* GeSnSTe [R3m], (11-20) surface, 4.2 Å film: PBE ionization potential (IP) 4.83 eV
* rutile TiO2 [P42/mnm], (001) surface, 4.5 Å film: SevenNet-l3i5+D3(BJ) (machine-learned potential) surface energy per unit area 2.19 J m-2; vs experiment: TiO2 (rutile, P42/mnm): mean surface energy 2.2 J/m² (anhydrous surface)
* C [Fd-3m], (110) surface, 11.4 Å film, hydrogen-capped: PBE electron affinity (EA) 1.00 eV
* rhombohedral Al2O3 [R3m], substitutional Zn impurity at the Al site (6-fold site), substituted fraction x = 1/14: LDA (remark: doubtful: the moment doesn't fit the electron count, so bands are partly filled on this k-mesh) total spin magnetic moment of the cell 0.898 μ_B, largest on-site spin moment 0.089 μ_B
* rhombohedral Sb2Se2Te [R3m], 2D sheet, 1-layer slab: HSE06@PBE theoretical band gap E_g 1.07 eV
* β-Sn3N4(0001) surface, t_film = 8.6 Å: PBE (remark: doubtful: the gap is so narrow that the bands may be crossed or inverted) theoretical band gap E_g 0.05 eV; vs experiment: bulk Sn3N4 (γ, spinel, Fd-3m): band gap 1.55 eV
* orthorhombic FeTeS [Pmn21]: PBE (remark: doubtful: it includes the strain energy of another functional's geometry) enthalpy of formation -0.27 eV atom⁻¹
* TiSTe [P3m1], sheet, 2 layers: LDA (remark: doubtful) vacuum work function 4.92 eV
* Ba2RuSnO6 [Fm-3m]: r2SCAN largest on-site spin moment 1.215 μ_B
* GaAl5Se4S2, 2D sheet: PBE0@PBE (remark: doubtful) ionization potential (IP) 6.94 eV
* cubic Au(311) surface [Fm-3m], t_film = 6.2 Å: PBEsol surface energy per unit area 1.20 J m-2; vs experiment: Au (Fm-3m): mean surface energy 1.35 J/m² (solid-vapor interface)
* monoclinic In6P4SbAs [Pm]: PBE (remark: doubtful: it includes the strain energy of another functional's geometry) enthalpy of formation -0.17 eV atom⁻¹
* monoclinic Sn2Cu3Ag3 [Pm]: r2SCAN+SOC near-Fermi-level density of states (DOS, window half-width ≈ 0.4 eV) 0.255 states/eV per atom
* karrooite (Ti2MgO5) [Cmcm]: PBE (remark: doubtful: it includes the strain energy of another functional's geometry) enthalpy of formation -3.02 eV atom⁻¹; vs experiment: formation enthalpy -2509.3 kJ/mol (298 K, solution calorimetry)
* orthorhombic Bi2La(110) surface [Cmce], t_film = 9.2 Å: vdW-DF-cx (remark: doubtful: it includes the strain energy of another functional's geometry) surface energy per unit area 0.97 J m-2
* trigonal Ga2SeS [P3m1], substitutional As impurity at the S site (site 4 of 4), substituted fraction x = 1/12: PBE+D3(BJ) unit-cell parameter a 3.715 Å, cell parameter along the c axis 31.06 Å, average nearest-neighbor distance at the 3-coordinate dopant site 2.424 Å, per-atom volume change ΔV/V_0 0.154 %
* trigonal Si3Ge2Sn(11-20) surface [P3m1], H-terminated 6.0 Å slab: r2SCAN ionization potential (IP) 4.87 eV
* GaAl3N4 [Cm], (010) surface, 6.3 Å film: MACE-MPA-0 (machine-learned potential) surface energy per unit area 1.94 J m-2
* trigonal AlGaIn2P4 [P3m1], substitutional Ge impurity at the Al site, substituted fraction x = 1/4: r2SCAN (remark: doubtful: it includes the strain energy of another functional's geometry) substitution energy 2.04 eV
* trigonal AlZr2Hf2ScN2 [P3m1]: SevenNet-l3i5 (machine-learned potential) enthalpy of formation -1.04 eV atom⁻¹
* romarchite (SnO), substitutional Cu impurity at the Sn site, 1-in-16 doping, with -0.75% equibiaxial strain parallel to (001): PBE+D3(BJ) unit-cell parameter a 3.808 Å, cell parameter along the c axis 4.773 Å, average nearest-neighbor distance at the 4-coordinate dopant site 1.971 Å, per-atom volume change ΔV/V_0 -0.143 %
* rhombohedral GaAuTe2 [R3m]: PET-OMat-S (machine-learned potential) enthalpy of formation -0.19 eV atom⁻¹
* monoclinic Zn2HgCd2SeS4 [Cm]: PBEsol effective mass of electrons 0.10 m0
* monoclinic AlGaP2 [Cm]: GFN1-xTB (tight binding) volume 21.9 Å3/atom
* orthorhombic TiGeO4(100) surface [Pmn21], t_film = 4.4 Å: PBEsol surface energy per unit area 2.01 J m-2
* rhombohedral Y2O3 [R-3c]: HSE06@PBE theoretical minimum vertical band gap 6.198 eV; vs experiment: Y2O3 (Ia-3): band gap 5.6 eV (approximate)
* 2H-WS2, 2D sheet, 3L: rev-vdW-DF2 mean NN distance 2.417 Å, thickness t measured between outermost atomic centres 15.62 Å, average interlayer distance d 6.229 Å
* orthorhombic CuPtO2(110) surface [Pmna], t_film = 4.9 Å: r2SCAN theoretical band gap E_g 0.00 eV
* rhombohedral GeS(11-20) surface [R3m], t_film = 3.8 Å: PBE theoretical band gap E_g 1.18 eV; vs experiment: bulk GeS (orthorhombic, Pnma): band gap 1.74 eV (4.2 K)
* Ag3In [P-6m2], (11-20) surface, 6.1 Å film: revPBE vacuum work function 3.76 eV
* rhombohedral NaCsCl2(11-20) surface [R-3m], t_film = 8.9 Å: PBE surface energy per unit area 0.11 J m-2
* tetragonal Al2RhIrRu2Ti2 [I4mm]: r2SCAN+rVV10 (remark: doubtful: it includes the strain energy of another functional's geometry) enthalpy of formation -1.00 eV atom⁻¹